Computed values

r2SCAN+rVV10 predicts that the etch step (*O)3Si(CH3) + OH(g) → (*O)3Si(CH2•) + H2O(g) (OH• taking H) on α-cristobalite SiO2(101) with 4.9 single silanols per nm² (1.63 nm² cell) (remark: so low a frequency is only rough) has a lower bound for the imaginary wavenumber at the transition state of 122 cm^-1.